Simulation summary

- ⅔ CH3 + ⅓ Br on Si(111): PBEsol (remark: counted from the hydrogen-terminated face) induced surface stress Δσ_s -0.174 N/m
- ⅓ As + ⅓ F + ⅓ Sb on Ge(111) at +3% strain: PBEsol (remark: counted from the hydrogen-terminated face) induced surface stress Δσ_s 0.168 N/m
- Si(111) with mixed Br/N/OH termination (1/3 ML each) under +2.5% strain: our DFT code (LDA) (remark: counted from the hydrogen-terminated face) induced surface stress Δσ_s 4.89 N/m
- Si(111) surface with 2/3 ML I and 1/3 ML CN at a strain of −2%: our DFT code (LDA) (remark: counted from the hydrogen-terminated face) induced surface stress Δσ_s -0.936 N/m
- silicon face of cubic (3C) SiC(111) with hydrogen on two thirds of the sites and NH2 on the rest: our DFT code (LDA) (remark: counted from the hydrogen-terminated face) induced surface stress Δσ_s 0.00049 N/m
- Si(111) with 1/3 ML each of As, H and Sb under +0.5% strain: VASP (PBE) (remark: counted from the hydrogen-terminated face) induced surface stress Δσ_s 0.251 N/m
- C-polar 3C-SiC(111) surface with CCH, CN and H coverages of 1/3 ML each at a strain of +2.6%: PBEsol (remark: counted from the hydrogen-terminated face) induced surface stress Δσ_s -0.667 N/m
- (111)-oriented silicon strained by +3% and fully capped with CH3 and SiH3 groups in a 2:1 ratio: our DFT code (LDA) (remark: counted from the hydrogen-terminated face) induced surface stress Δσ_s -0.0848 N/m
- CF3/P-modified Ge(111) (θ_CF3 = 2/3, θ_P = 1/3): PBEsol (remark: counted from the hydrogen-terminated face) induced surface stress Δσ_s 1.13 N/m
- CN adsorbed on the Si-terminated 3C-SiC(111) surface at a strain of −1%: PBEsol (remark: counted from the hydrogen-terminated face) induced surface stress Δσ_s -3.16 N/m
- diamond (111) terminated with 2/3 F and 1/3 H under −1.7% strain: PBEsol (remark: counted from the hydrogen-terminated face) induced surface stress Δσ_s -1.26 N/m
- (111)-oriented diamond functionalized with a 2:1 mixed monolayer of hydrogen and SH: VASP (PBE) (remark: counted from the hydrogen-terminated face) induced surface stress Δσ_s -1.41 N/m
- ⅔ H + ⅓ SH on Si(111): our DFT code (LDA) (remark: counted from the hydrogen-terminated face) induced surface stress Δσ_s 0.154 N/m
- ⅔ CN + ⅓ CH3 on the C face of 3C-SiC(111) at −3% strain: our DFT code (LDA) (remark: counted from the hydrogen-terminated face) induced surface stress Δσ_s -3.33 N/m
- +3% strained C-terminated 3C-SiC(111) surface functionalized with ⅔ CN and ⅓ SiH3: our DFT code (LDA) (remark: counted from the hydrogen-terminated face) induced surface stress Δσ_s -4.50 N/m
- +3% strained Si-terminated 3C-SiC(111) surface functionalized with ⅔ NC and ⅓ CF3: VASP (PBE) (remark: counted from the hydrogen-terminated face) induced surface stress Δσ_s -8.60 N/m
- ⅓ As + ⅓ CCH + ⅓ H on the Si face of 3C-SiC(111) at −3% strain: PBEsol (remark: counted from the hydrogen-terminated face) induced surface stress Δσ_s -0.246 N/m
- −2.5%-strained 3C-SiC(111) with 66.7% Br and 33.3% Cl coverage on its Si face: PBEsol (remark: counted from the hydrogen-terminated face) induced surface stress Δσ_s -9.76 N/m
- germanium (111) functionalized with a 2:1 mixed monolayer of arsenic and CN: PBEsol (remark: counted from the hydrogen-terminated face) induced surface stress Δσ_s 1.98 N/m
- ⅓ F + ⅓ H + ⅓ OLi on Si(111) at +3% strain: our DFT code (LDA) (remark: counted from the hydrogen-terminated face) induced surface stress Δσ_s 0.0591 N/m
- silicon (111) functionalized with a 2:1 mixed monolayer of hydrogen and SiH3: PBEsol (remark: counted from the hydrogen-terminated face) induced surface stress Δσ_s 0.0616 N/m
- 3C-SiC(111) C face with a mixed NC/As (2:1) termination at a strain of −3%: our DFT code (LDA) (remark: counted from the hydrogen-terminated face) induced surface stress Δσ_s -5.54 N/m
- ⅓ Br + ⅓ CN + ⅓ OH on Si(111): VASP (PBE) (remark: counted from the hydrogen-terminated face) induced surface stress Δσ_s -0.0842 N/m
- (111)-oriented diamond functionalized with a 2:1 mixed monolayer of fluorine and OH: our DFT code (LDA) (remark: counted from the hydrogen-terminated face) induced surface stress Δσ_s -3.86 N/m